Simulation summary

Formula & Theory & Remark & Result \\
\hline
a-(Zr$_{0.83}$Si$_{0.17}$)O$_2$ & r2SCAN+rVV10 & a learned potential made the glass & ρ 5.003 g/cm3; elastic modulus 127.043 GPa; avg. CN of cations 6.064; mean nearest-neighbour bond distance 2.078 Å; energy of formation -3.537 eV atom⁻¹ \\
a-Si$_{15.8}$Mg$_{9.8}$Al$_{9.4}$Ta$_{2.6}$O$_{62.3}$ & a learned potential & - & ρ 3.047 g/cm3; number density n 76.084 atoms/nm³; cation coordination number (average) 4.386 \\